Simulation summary

* bcc Ta: PET-OMAD-S (machine-learned potential) relative energy vs. the P42/mnm polymorph -29.49 meV atom⁻¹